DFT results

## CF adsorbed on the Rh(100) surface
rev-vdW-DF2 results
shortest C-Rh distance (adsorbate C, surface Rh): 2.11 Å
C-F bond length of the adsorbed species: 1.36 Å